First-principles data

glassy Al36.2Hf3.1O60.6; r²SCAN+rVV10 (remark: a learned potential made the glass); density: 3.904 g/cm³; modulus of elasticity: 161.762 GPa; mean number of nearest neighbours around a cation: 4.791; avg. bond length: 1.847 Å; formation energy: -3.265 eV per atom
amorphous Zr93La7 oxide; r²SCAN+rVV10 (remark: a learned potential made the glass); density: 5.57 g/cm³
glassy indium-silicon-tellurium (20 at.% In, 29 at.% Si and 51 at.% Te); r²SCAN+rVV10 (remark: a learned potential made the glass); density: 4.866 g/cm³; modulus of elasticity: 26.183 GPa; average CN: 2.940; avg. bond length: 2.650 Å; formation energy: -0.092 eV per atom
glassy Y29Zr6.5Si2.7O61.8; r²SCAN+rVV10 (remark: a learned potential made the glass); density: 5.10 g/cm³